DFT results

At the hybrid DFT (HSE06) level, tetragonal ordered Hf₀.₂Zr₀.₈ [I4/m] shows a formation energy per atom of 0.10 eV atom⁻¹.